First-principles data

cubic RuPt (Pm-3m)
functional: r2SCAN meta-GGA
mass density: 16.63 g/cm³
average nearest-neighbor distance: 2.678 Å
a-axis lattice constant: 3.092 Å
average distance from the Pt site to its 8 nearest neighbors: 2.678 Å

hexagonal WTe2 (P6_3/mmc)
functional: r²SCAN+rVV10
mass density: 9.191 g/cm³
average nearest-neighbor distance: 2.732 Å
a-axis lattice constant: 3.541 Å
c: 29.22 Å
average distance from the W site to its 6 nearest neighbors: 2.732 Å
measured: WTe2 (orthorhombic, Pmn21): density 9.43 g/cm³ (298 K)

rhombohedral EuPtAl2 (R-3m)
functional: DFT (PBEsol)
mass density: 7.997 g/cm³
average nearest-neighbor distance: 2.696 Å
a-axis lattice constant: 4.251 Å
c: 15.96 Å
shortest distance between platinum and a neighbouring atom: 2.529 Å

tetragonal MnPt4Ni3 (I4/mmm)
functional: DFT (PBEsol)
mass density: 16.12 g/cm³
average nearest-neighbor distance: 2.606 Å
a-axis lattice constant: 3.801 Å
c: 14.43 Å
average distance from the Mn site to its 12 nearest neighbors: 2.646 Å

monoclinic LiRhSi2 (P2_1/m)
functional: DFT (PBEsol)
mass density: 4.922 g/cm³
average nearest-neighbor distance: 2.488 Å
a-axis lattice constant: 2.985 Å
unit cell dimension b: 4.067 Å
c: 9.328 Å
β (conventional cell): 98.43 deg

monoclinic Ag4PbGeSe2Te4 (Cm)
functional: r2SCAN meta-GGA
mass density: 6.540 g/cm³
average nearest-neighbor distance: 2.635 Å
a-axis lattice constant: 7.397 Å
unit cell dimension b: 13.64 Å
c: 7.181 Å
β (conventional cell): 104.8 deg

rhombohedral Pb3Cd2Se5 (R-3m)
functional: HSE06 hybrid DFT
mass density: 7.736 g/cm³
average nearest-neighbor distance: 2.950 Å
a-axis lattice constant: 4.227 Å
c: 51.66 Å
average distance from the Se site to its 6 nearest neighbors: 2.990 Å

cubic AgBC4As4 (P-43m)
functional: HSE06 hybrid DFT
mass density: 2.486 g/cm³
average nearest-neighbor distance: 1.715 Å
a-axis lattice constant: 6.779 Å
mean distance between the As site and its first-shell neighbors: 1.646 Å

hexagonal YRu3AlSn (P6_3/mmc)
functional: r2SCAN meta-GGA
mass density: 8.197 g/cm³
average nearest-neighbor distance: 2.689 Å
a-axis lattice constant: 5.582 Å
c: 8.073 Å

cubic Ge2MnReO6 (Fm-3m)
functional: DFT (PBEsol)
remark: doubtful
mass density: 7.165 g/cm³
average nearest-neighbor distance: 2.057 Å
a-axis lattice constant: 7.647 Å
average distance from the Ge site to its 12 nearest neighbors: 2.704 Å

tetragonal Ti5MoRh4 (P4/mmm)
functional: r2SCAN meta-GGA
mass density: 8.310 g/cm³
average nearest-neighbor distance: 2.659 Å
a-axis lattice constant: 3.131 Å
c: 15.22 Å
average distance from the Rh site to its 8 nearest neighbors: 2.691 Å

rhombohedral In3IrO6 (R-3)
functional: r2SCAN meta-GGA
mass density: 8.227 g/cm³
average nearest-neighbor distance: 2.094 Å
a-axis lattice constant: 9.066 Å
c: 10.77 Å
average distance from the In site to its 6 nearest neighbors: 2.200 Å

tetragonal HfCdGa2 (P4/mmm)
functional: DFT (PBEsol)
mass density: 10.14 g/cm³
average nearest-neighbor distance: 2.896 Å
a-axis lattice constant: 4.207 Å
c: 3.981 Å
average distance from the Cd site to its 12 nearest neighbors: 2.922 Å

orthorhombic NbAu2 (Immm)
functional: DFT (PBEsol)
mass density: 16.04 g/cm³
average nearest-neighbor distance: 2.804 Å
a-axis lattice constant: 2.894 Å
unit cell dimension b: 4.124 Å
c: 8.450 Å
average distance from the Nb site to its 12 nearest neighbors: 2.874 Å

SnZnHf2O6 (R3)
functional: r²SCAN+rVV10
mass density: 6.756 g/cm³
average nearest-neighbor distance: 2.019 Å
a-axis lattice constant: 5.419 Å
average distance from the Hf site to its 6 nearest neighbors: 2.077 Å

rhombohedral AuAg (R-3m)
functional: DFT (PBEsol)
mass density: 15.08 g/cm³
average nearest-neighbor distance: 2.867 Å
a-axis lattice constant: 2.867 Å
c: 14.15 Å
shortest distance between gold and a neighbouring atom: 2.867 Å